DFT results

## Ba1 F1 Te2 Y1 (P4/mmm)
r2SCAN+rVV10 results
gap slope with pressure: -30.7 meV/GPa
calculated gap slope with log volume: 1.56 eV
calculated least direct gap slope with log volume: 1.56 eV
hydrostatic bulk modulus: 50.8 GPa

## C₁₄H₁₂Co₃N₂O₁₂ (P1̄)
r2SCAN+rVV10 results
gap slope with pressure: -61.3 meV/GPa
calculated gap slope with log volume: 2.33 eV
calculated least direct gap slope with log volume: 1.46 eV
log moment slope with log volume: 0.04
hydrostatic bulk modulus: 37.9 GPa